Calculated properties

- bare (100) face of TiN, reaction [C4H9S]* + MoCp2H2 → H* + [C4H9S]MoH(C5H5)2 (MoCp2H2 = bis(cyclopentadienyl)dihydridomolybdenum) at a full inhibitor layer of butanethiol (bound by BuSH → C4H9S* + ½ H2; 5.6 per nm²), less one molecule per cell,, in-plane cell area 1.78 nm², pressure of the gas 10 Pa: transition-state theory on optB88-vdW//r²SCAN+rVV10 (remark: not checked against measurements; a higher saddle may lie on the way; from a constrained structure, not a true saddle; other bonds change too; the reference layer relaxed to a lower form; with estimated vibrations) log10 of the back-reaction rate constant in s⁻¹ at 250 °C 1.0
- clean tungsten (110) surface, reaction [C5H14NSi]* + SiH2I2 → I* + [C5H14NSi]SiH2I* at a full inhibitor layer of (dimethylamino)trimethylsilane (bound by SiMe3(NMe2) → SiC5H14N* + ½ H2; 2.0 per nm²), in-plane cell area 1.48 nm², pressure of the gas 10 Pa: transition-state theory on r²SCAN+rVV10 (remark: not checked against measurements; a product has no bond to the surface, and might desorb; other bonds change too; with estimated vibrations) log10 of the back-reaction rate constant in s⁻¹ at 400 °C -4.6
- clean molybdenum (110) surface, reaction MoOF4 → MoF4* + O* at a full inhibitor layer of butanethiol (bound by BuSH → C4H9S* + ½ H2; 5.9 per nm²), less one molecule per cell,, in-plane cell area 1.54 nm², pressure of the gas 10 Pa: transition-state theory on optB88-vdW//r²SCAN+rVV10 (remark: not checked against measurements; from a constrained structure, not a true saddle; the inhibitors move aside, over an unknown barrier; the rate leaves out the wait in a deeper state, so may be far too fast; the top may be a constrained point on the way into the layer; with estimated vibrations) log10 of the back-reaction rate constant in s⁻¹ at 400 °C -1.1, log10 γ (γ = reaction probability per collision) at 400 °C 0.0
- amorphous SiO2 film surface with an areal OH density of 4.1/nm², reaction O-H* + HfCp(NMe2)3 → O-Hf(C5H5)(NMe2)2* + HNMe2 (HfCp(NMe2)3 = (cyclopentadienyl)tris(dimethylamido)hafnium) at a full inhibitor layer of bis(dimethylamino)dimethylsilane (bound by SiMe2(NMe2)2 + H* → SiC4H12N* + C2H7N; 2.1 per nm²), in-plane cell area 1.45 nm², pressure of the gas 10 Pa: transition-state theory on optB88-vdW//r²SCAN+rVV10 (remark: not checked against measurements; an unconfirmed saddle; includes a rearrangement of the surface; one patch of a glass that a learned potential made; the slab has a lower form; with estimated vibrations) log10 of the back-reaction rate constant in s⁻¹ at 250 °C 5.9
- clean ruthenium (0001) surface, reaction [C5H7O2]* + MoCl5 → Cl* + [C5H7O2]MoCl4* at a full inhibitor layer of acetylacetone (enol) (bound by Hacac → C5H7O2* + ½ H2; 2.5 per nm²), in-plane cell area 1.57 nm², pressure of the gas 10 Pa: transition-state theory on r²SCAN+rVV10 (remark: not checked against measurements; from a constrained structure, not a true saddle; the top may be a constrained point on the way into the layer; with estimated vibrations) log10 of the back-reaction rate constant in s⁻¹ at 400 °C 2.6
- amorphous Al2O3 with 7.2 OH per nm², reaction C6H4N3* + H2 → benzotriazole + H* at a full inhibitor layer of benzotriazole (bound by benzotriazole + OH* → C6H4N3* + H2O; 3.6 per nm²), 1.11 nm² cell, gas at 10 Pa: transition-state theory on r²SCAN+rVV10 (remark: this method missed its lab check on layers' densities and losses; one patch of a glass that a learned potential made; other bonds change too; the slab has a lower form) log10 of the back-reaction rate constant in s⁻¹ at 250 °C 4.7, Arrhenius activation energy for desorption of the gaseous product at 250 °C 1.34 eV, log10(ν_des / s⁻¹) of the gaseous product at 250 °C 18.1, log10 k_des (k_des in s⁻¹) for the gaseous product at 250 °C 5.2, log10 γ (γ = reaction probability per collision) at 250 °C -17.3
- a-Si3N4 with an areal density of 4.3 per nm² for NH2 and 4.3 per nm² for NH, reaction N-H* + SiH(NMe2)3 → N-SiH(NMe2)2* + HNMe2 (SiH(NMe2)3 = tris(dimethylamino)silane), in-plane cell area 1.16 nm², pressure of the gas 10 Pa: transition-state theory on optB88-vdW//r²SCAN+rVV10 (remark: r2SCAN+rVV10 missed its lab check on sticking probabilities; its edge-sharing tetrahedra may be unusually reactive; one patch of a glass that a learned potential made; the slab has a lower form) log10 of the back-reaction rate constant in s⁻¹ at 250 °C -1.3, log10 γ (γ = reaction probability per collision) at 250 °C -9.9
- amorphous HfO2 film surface with an areal OH density of 6.7/nm², reaction FC6H4NH2 → FC6H4NH2* (which only swaps a proton with the surface), in-plane cell area 1.19 nm², pressure of the gas 10 Pa: transition-state theory on HSE06-D3(BJ)//r²SCAN+rVV10 (remark: r2SCAN+rVV10 missed its lab check on sticking probabilities; a lower path may exist; one patch of a glass that a learned potential made; other bonds change too; the saddle may be that of another motion; the step only swaps a proton, and leaves the molecule whole) log10 of the back-reaction rate constant in s⁻¹ at 250 °C 2.0
- clean copper (111) surface, reaction HfCp(NMe2)3 → C11H22HfN3* + H* (by C-H scission; HfCp(NMe2)3 = (cyclopentadienyl)tris(dimethylamido)hafnium) at a full inhibitor layer of methanethiol (bound by MeSH → CH3S* + ½ H2; 6.1 per nm²), in-plane cell area 1.48 nm², pressure of the gas 10 Pa: transition-state theory on rev-vdW-DF2//r²SCAN+rVV10 (remark: not checked against measurements; other bonds change too; the inhibitors move aside, over an unknown barrier; with estimated vibrations) log10 of the back-reaction rate constant in s⁻¹ at 250 °C 4.4